Within HSE06, the point defect Ti_Si in c-elemental silicon (charge -1, spin 1/2, about D2d symmetry, nucleus: Ti with 4 Si at 2.50 Å, part of the defect and with the most spin) (remark: sensitive to the k-mesh) is found to have a net spin within the atom's Voronoi cell of 0.903 electrons, a site-projected net spin of s character (PAW sphere) of 0.010 electrons, a spin-up minus spin-down p occupation in the atom's PAW sphere of 0.003 electrons and a N_d↑ − N_d↓ in the atom's PAW sphere of 0.754 electrons.